Within TASK on r2SCAN geometries, heavily cadmium-doped BAs (F-43m, 2.3×10²¹ dopant atoms/cm³ on 6.25% of the boron sites) (periodic dopants in the neutral charge state, lattice vectors of the r2SCAN-relaxed undoped host, spin-orbit effects omitted) (remark: not checked against measurements) is found to have a Fermi level position below the valence band maximum of the undoped host at the same hole concentration with a jellium background of 0.667 eV.
Within r2SCAN molecular dynamics, the recoil ejection of Si from the surface of HF-modified (3.4 nm⁻²) reconstructed a-Si3N4 surface with NH2 and NH (kick along the outward normal to the Si atom and not to its ligands, which has 3 Si-N and 1 Si-F bonds to the surface or its ligands and lies 2.02 Å below the highest atom, 1.16 nm² cell at 0 K, one trajectory after a recoil of 19.0 eV, the departing fragment being the kicked atoms with any ligands that hung on them, less any that have broken away) (remark: a learned potential made the glass) is found to have a rise of the leaving fragment at t = 11.15 fs of 0.53 Å, a rise of the leaving fragment at t = 23.89 fs of 1.03 Å, a rise of the leaving fragment at t = 38 fs of 1.52 Å, a rise of the leaving fragment at t = 54.08 fs of 2.01 Å, a rise of the leaving fragment at t = 72.73 fs of 2.52 Å and a rise of the leaving fragment at t = 91.89 fs of 3.02 Å.
Al on Ti's site next to Mg on Ti's site in tetragonal SrTiO3 (space group I4/mcm) (charge -1, atom: Al with 6 O at 1.80 to 1.95 Å, part of the defect) was studied in r2SCAN, where its ground-state q_Bader(Al) equals 2.50 e.
A Mg-for-Ge substitution in triclinic ordered GeSe0.25S0.75 (space group No. 2) (ordered-alloy cell, site 2i, S coordination number 3, mean interatomic distance to these S atoms 2.44 Å) was studied in DD-RSH-CAM, where its shortest Mg–S separation, defect charge 0 equals 2.45 Å and its displacement of Mg from the lattice site in charge state 0 equals 0.47 Å.
A F-for-O substitution paired with a P-for-Si substitution in hafnon (hafnium silicate) (charge -1, spin 1/2, about C1 symmetry, nucleus: P with 3 O at 1.66 to 1.78 Å and 1 Si at 2.45 Å, part of the defect and with the most spin) was studied in PBEsol on HSE06 geometries (remark: this charge is never the stable one; the isotropic part lacks core polarization; in a test radical the isotropic part was over 25% off the all-electron value), where its isotropic ³¹P hyperfine coupling constant equals 1537 MHz and its b(³¹P) (A∥ = a + 2b) equals 168 MHz.
W on Zr's site in monoclinic ZrO2 (space group P21/c) (charge 0, spin 1, about C1 symmetry, nucleus: O with 1 W at 2.12 Å and 3 Zr at 2.15 to 2.26 Å, 2.12 Å from the atom with the most spin) was studied in r2SCAN on HSE06 geometries, where its e²qQ/h for ¹⁷O equals -2.04 MHz and its net unpaired spin inside the atomic Voronoi polyhedron equals 0.060 electrons.
Within HSE06, a F-for-O substitution paired with H in an interstitial position in o-hafnium oxide (space group No. 29) (charge -1, spin 1/2, on the O site with 3 Hf at a mean 2.10 Å, about C1 symmetry, nucleus: Hf with 7 O at 2.03 to 2.26 Å, 5.88 Å from the atom with the most spin) (remark: this charge is never the stable one; the electron may be partly the host's own) is found to have a net unpaired spin inside the atomic Voronoi polyhedron of 0.009 electrons, an integrated s spin density inside the atomic PAW sphere of 0.001 electrons and an atomic d spin population ρd (PAW sphere) of 0.008 electrons.
Within detailed balance with unit sticking on rev-vdW-DF2, RuCl2(CO)3 adsorbed on Al/Ru-terminated RuAl(110) (remark: this method missed its lab check on binding energies) is found to have a log10 of the desorption rate constant in s⁻¹ at 200 °C of -32.5, a log10 of the desorption rate constant in s⁻¹ at 300 °C of -23.4 and a log10 of the desorption rate constant in s⁻¹ at 400 °C of -17.1.
Within LAK on r2SCAN geometries, an O atom (bonded to 2 In, 1 Ga and 1 Zn; 3.37 Å from the defect) at interstitial H (charge +1; as a hydroxyl; nearest metals Ga at 2.3 Å, In at 2.5 Å, Zn at 2.5 Å, In at 2.8 Å and In at 3.4 Å) in InGaZnO4 (amorphous) (remark: such values missed their lab check; a learned potential made the glass; includes a lasting rearrangement of the glass; the sign means little, as η is near 1) is found to have a C_Q(¹⁷O) of -2.31 MHz.
Within binary-encounter-Bethe (BEB) theory on G0W0 levels//ωB97X-D3(BJ), gaseous BH2Et (name: ethylborane) (remark: not checked against measurements) is found to have a Maxwellian electron-impact ionization rate coefficient at Te = 2 eV of 1.2e-16 m³/s, a Maxwellian electron-impact ionization rate coefficient at Te = 3 eV of 1.3e-15 m³/s, a Maxwellian electron-impact ionization rate coefficient at Te = 5 eV of 1e-14 m³/s and a Maxwellian electron-impact ionization rate coefficient at Te = 10 eV of 5.8e-14 m³/s.
A Ti atom (in C6H15O3Ti; bonded to 3 O, and to 2 O of the surface) of the adsorbed product of the step O-H* + Ti(OEt)4 → O-Ti(OEt)3* + EtOH on OH-terminated anatase TiO2(001) (4.7 terminal OH nm⁻²) (0.78 nm⁻² coverage) was studied in r2SCAN on r2SCAN+rVV10 geometries (remark: the real surface's full reconstruction is left out; the product may have lower forms), where its ground-state partial charge on Ti from Bader analysis equals 2.26 e, its Bader charge of Ti with the core hole (hole charge included) equals 2.05 e and its gain in QTAIM electron population of the adsorbate due to the core hole (exaggerates the charge transfer) equals 0.48.
Within r2SCAN+rVV10, a loss peak (mostly the C-H stretch of CH3 bonded to two Rh; the lower in wavenumber of 2 such) in the infrared difference spectrum (after less before, reacting groups only, field normal to the surface, 20 cm-1 line width) of the step Me* + H* → CH4 (earlier: CH4 dissociates at a bond to H) on bare Rh(111) (1.0 nm² cell) (remark: not checked against measurements; the product may have lower forms) is found to have an IIR lost per cell (one line of equal height) of 1.7 km/mol.
Within PBEsol ΔSCF on r2SCAN+rVV10 geometries, a surface Zn atom (bonded to H and 3 O; 1.1 Å below the adsorbate-free surface's top heavy atom) beside intact adsorbed SiH4 on hydroxylated wurtzite ZnO(0001) (5.6 bridging OH/nm²) (0.92 nm⁻² coverage) (remark: its lab check passed, but had no case like this; the slab has an unscreened polarization field; the slab's own field lowers the top's lines by roughly 0.2 eV against the substrate's; its calibration, in a metal, may not carry over; at best metastable, as a reacted form is lower; a bond of the surface opens) is found to have a Zn 2p3/2 binding energy (referenced to the vacuum level of the adsorbate-free surface, calibrated to one measured line) of 1024.22 eV.
The reaction NH2* → NH* + H* (ligand's decomposition on a metal; following NH3 → NH2* + H) on unpassivated Ta(110) surface (in-plane supercell area 1.23 nm²) was studied in transition-state theory on rev-vdW-DF2//r2SCAN+rVV10 (remark: not checked against measurements), where its common logarithm of the reaction rate constant over the barrier (s⁻¹) at T = 100 °C equals 11.0, its common logarithm of the reaction rate constant over the barrier (s⁻¹) at T = 200 °C equals 11.2, its common logarithm of the reaction rate constant over the barrier (s⁻¹) at T = 300 °C equals 11.4 and its common logarithm of the reaction rate constant over the barrier (s⁻¹) at T = 400 °C equals 11.5.
Within RPBE + harmonic transition-state theory on rescaled r2SCAN geometries and vibrations, C_i migration in hexagonal osmium (Os) (space group No. 194) (fastest direction: [001]) (remark: the same calculation in r2SCAN missed its lab check on diffusivities) is found to have a log₁₀ D (D in m²/s) at 100 °C of -24.8, a log₁₀ D (D in m²/s) at 400 °C of -16.5, a log₁₀ D (D in m²/s) at 800 °C of -12.7, an apparent activation energy of the diffusion coefficient at 400 °C of 1.36 eV and a common logarithm of the diffusion frequency factor D₀ in m²/s at 400 °C of -6.3.
One He atom in amorphous phase of CaMgSi2O6 (static geometry at the minimum-energy site of one simulation cell, centre 2.6 Å from the closest atom of the guest-free glass, closest contact He···O = 2.65 Å) was studied in r2SCAN+rVV10 (remark: a learned potential made the glass), where its highest harmonic vibrational wavenumber of the guest in the rigid glass equals 240 cm-1, its guest harm. vib. freq. (2nd highest, glass fixed) equals 140 cm-1 and its 3rd highest harmonic normal-mode frequency of the gas species with the glass network fixed equals 130 cm-1.
Na on Mg's site in MgZnO2 (space group Pmc21) (an ordered alloy, with the pure elements as reservoirs) was studied in r2SCAN with HSE06 band edges (remark: not checked against measurements), where its defect formation energy E^f for a mid-gap Fermi level equals 3.96 eV and its stable charge state q at midgap EF equals -1 e.
Within PBEsol, polar o-HfO2 co-doped on the cation sublattice with La (3.12%) and V (3.12%) (fully relaxed (zero stress), one Hf30LaVO64 SQS realization, single ferroelectric domain, Voigt axes 1 ∥ long lattice vector and 3 ∥ P counted from fluorite) (remark: not checked against measurements) is found to have a stiffness tensor element c11 of 299 GPa, a stiffness tensor element c22 of 368 GPa, a stiffness tensor element c33 of 361 GPa, a stiffness tensor element c23 of 122 GPa, a stiffness tensor element c13 of 91 GPa and a stiffness tensor element c12 of 116 GPa.
interstitial H in a non-crystalline In-Ga-Zn mixed oxide (In:Ga:Zn = 1:1:4 by moles of metal) (realization no. 5 of the 156-atom cell, electron chemical potential at the CBM, atomic reference ½H2) was studied in HSE06 (remark: a learned potential made the glass; the activation energy is too high, to judge by measurements), where its sum of the lowest formation energy and the long-range migration barrier, charge +1 equals 0.36 eV.
One NO molecule in amorphous SiBCN with 8 at.% H (Si28B24N54C8H10 model) (static geometry at the minimum-energy site of one simulation cell, centre 2.65 Å from the closest atom of the guest-free glass, closest contact O···H = 2.35 Å) was studied in r2SCAN+rVV10 (remark: the glass is a bond-switching model; the search can miss sites where the gas takes an electron or reacts; for the intact gas, which may also react with the glass), where its net molecular charge (Bader) equals -0.07 e, its molecular spin population as a fraction of that of the isolated molecule equals 0.97, its molecular bond length equals 1.171 Å, its maximum displacement magnitude among the glass matrix atoms equals 0.03 Å and its glass-network distortion energy ΔE_dist equals 0.01 eV.
An Au-for-Si substitution in zinc blende Ge0.5Si0.5 (space group No. 216) was studied in HSE06 (remark: unreliable, as a larger cell changes the relaxation energy greatly), where its Franck–Condon relaxation energy on hole trapping by the -1 charge state equals 0.12 eV.
Within r2SCAN with semicore states, an In atom (bonded to 6 O at 2.03 to 2.30 Å) in amorphous In-Ga oxide (In:Ga = 1:1) (defect-free, quenched sample 6) (remark: such values missed their lab check, which had only other elements; a learned potential made the glass) is found to have a ¹¹⁵In NQCC (C_Q) of -260 MHz.
the reaction Al(CH3CH(CH2)CH3)(CH2CHCH2)* → Al(CH3CH(CH2)CH3)* + CH2CHCH2* on Al-terminated NiAl(100) was studied in optB88-vdW//rev-vdW-DF2 (remark: the same calculation in rev-vdW-DF2 missed its lab check), where its transition-state energy relative to the adsorbed reactant equals 0.52 eV.
an O vacancy with added 2 H near the interface of La-doped HfO2/SiO2 on Si(001) (0.2 Å into a-HfO2 from interface 2 (first SiO2-HfO2 interface)) was studied in HISS (remark: one site in one model; a metastable level in HSE06; the same calculation in HSE06 missed its lab check), where its +1/0 trap level above the silicon valence band edge equals 0.01 eV.
the aqueous conversion of [Bi(C2H7O7P2)(H2O)7]²⁺ (dodecahedral, singlet, ligand bound by 1 phosphoryl O, protonated at alcohol O and phosphoryl O ×3) to [Bi(C2H7O7P2)(H2O)5]²⁺ (capped trigonal prismatic, singlet, ligand bound by 2 phosphoryl O, protonated at alcohol O and phosphoryl O ×3) (balanced by liquid water; ligand, in any protonation state: 1-hydroxyethane-1,1-diphosphonate) was studied in r2SCAN-D4/SMD//B3LYP-D4 with no outer waters (remark: not checked against measurements), where its standard Gibbs free energy change at 25 °C equals 3.7 kJ mol⁻¹.
An O-for-C substitution paired with H in an interstitial position in 4H-silicon carbide (space group No. 186) (4H polytype, charge -1, on the C site with 4 Si at 1.89 Å, atom: C with 4 Si at 1.84 to 1.89 Å, 2.3 Å from the defect) was studied in PBEsol ΔSCF on r2SCAN geometries (remark: such values missed their lab check), where its C 1s BE shift referenced to the same crystallographic site in the pristine host equals -0.63 eV and its ΔEB(C 1s) relative to the perfect-crystal C site average equals -0.66 eV.
Within HSE06 on r2SCAN geometries, a Zn atom (bonded to 4 O; to 5 O without the defect; 2.50 Å from the defect) at an O vacancy with one H 2.5 Å away (charge -1; as H on metal; the missing O was bonded to 2 In and 1 Ga; the metals nearest to the vacant site are In at 1.4 Å, Ga at 1.6 Å, In at 2.2 Å, In at 3.2 Å and In at 3.5 Å) in amorphous In-Ga-Zn oxide (In:Ga:Zn = 10:1:1) (remark: such values missed their lab check; a learned potential made the glass; metals trap two of the electrons, and in HSE06 such forms are almost never as stable as charge +1) is found to have a ⁶⁷Zn quadrupole coupling C_Q (eQV_zz/h) of 34.2 MHz.
Within DD-PBE0 on HSE06 geometries, La on Al's site next to interstitial H in alpha-Al2O3 (space group R-3c) (charge 0, spin 1/2, about C1 symmetry, nucleus: La with 9 O at 2.14 to 2.89 Å and 1 H at 2.82 Å, part of the defect, 2.82 Å from the atom with the most spin) (remark: this charge is never the stable one) is found to have a net unpaired spin inside the atomic Voronoi polyhedron of -0.003 electrons.
gadolinium-doped ZrO2 in the polar Pca2_1 phase, Gd on 12.5% of cation sites with compensating V_O on 3.12% of O sites ((001) thin film under +2% biaxial strain, one quasirandom Zr28Gd4O62 supercell) was studied in r2SCAN (remark: not checked against measurements; a more distorted form of the stress-free polar phase is lower), where its a-axis length equals 5.415 Å, its lattice parameter b equals 5.224 Å and its lattice constant c equals 5.118 Å.
Within ωB97M-V//ωB97X-D3(BJ), the gas-phase protolysis Ni(CH2CHCH2)2 + HBr → Ni(CH2CHCH2)Br + CH3CHCH2 (remark: this method missed its lab check on activation energies) is found to have a H(TS) − H(separated reactants) at 298 K on the singlet (S = 0) surface of 25.8 kJ mol⁻¹.
Within rev-vdW-DF2 on r2SCAN+rVV10 geometries, the reaction Si-Si + H2 → Si-H + H-Si of one molecule with one Si-Si bond in silicon-rich hydrogenated amorphous silicon nitride (SiN:H) with 13% H (modelled as Si52N56H16) (at one 2.6 Å bond picked for a low transition state, with the attacked Si bonded to 2 N and 2 Si, and the leaving Si to 1 N and 3 Si at angles of 109°, 112° and 126° to the bond) (remark: the same calculation in r2SCAN+rVV10 missed its lab check on reaction energies; the glass is a bond-switching model) is found to have a reaction energy ΔE referenced to the isolated molecule and the bare glass, negative if favorable of 0.14 eV.
Within transition-state theory on RPBE//r2SCAN+rVV10, the etch step *NbOF + *F → NbOF2(g) (the Nb is an adatom, and takes F from the terrace) on Nb(110) with 7.3 F per nm² on its terrace (1.23 nm² cell) (remark: not checked against measurements; a higher saddle may lie on the way; a structure isn't fully relaxed; its electronic state is in doubt; the products lie above the transition state) is found to have a log10(k [s⁻¹]) of the activated step at 25 °C of 9.5, a log10(k [s⁻¹]) of the activated step at 250 °C of 11.3 and a log10(k [s⁻¹]) of the activated step at 600 °C of 12.3.